DFT results

With r2SCAN on r2SCAN+rVV10 geometries, we obtain for a surface Ru atom (bonded to 9 Ru, and to W of the adsorbate; 0.1 Å above the adsorbate-free surface's top heavy atom) beside the adsorbed product of the step WCl5 → WCl4* + Cl* on bare Ru(0001) surface (coverage 0.99 per nm²) (remark: the product may have lower forms) a Bader charge of Ru (ground state) of -0.18 e and a Bader charge of Ru (with the core hole, counting its charge) of -0.48 e.